Calculated properties

Within LDA, CdZn$_{2}$SeTe$_{2}$ (100) (I-4m2) (10.7 Å film) (remark: doubtful: it includes the strain energy of another functional's geometry) is found to have an E$_{surf}$ of 0.38 J/m².
Within PBEsol, perite PbBiO$_{2}$Cl (110) (5.1 Å film) is found to have an E$_{surf}$ of 0.39 J/m².
Within HSE06, CoNi$_{2}$Sn$_{4}$ (001) (C2/m) (10.0 Å film) (remark: doubtful: it includes the strain energy of another functional's geometry) is found to have an E$_{surf}$ of 0.89 J/m².
Within PBEsol, AuGa (100) (Pnma) (6.1 Å film) is found to have an E$_{surf}$ of 0.98 J/m².
Within LDA, the (110) surface of HgZn2S3 (P21) (11.4 Å film) (remark: doubtful: it includes the strain energy of another functional's geometry) is found to have an E$_{surf}$ of 0.45 J/m².
Within r²SCAN, the (001) face of AlP (aluminium phosphide) (P4$_{2}$/mnm) (11.7 Å film) is found to have an E$_{surf}$ of 0.95 J/m².
Within r²SCAN, Co$_{2}$AgAl$_{3}$ (110) (P4/mmm) (4.0 Å film) (remark: doubtful: it includes the strain energy of another functional's geometry) is found to have an E$_{surf}$ of 1.74 J/m².
The (001) surface of CaIrInGa2Al (Pmma) (7.1 Å film) was studied in r²SCAN, where its E$_{surf}$ equals 1.09 J/m².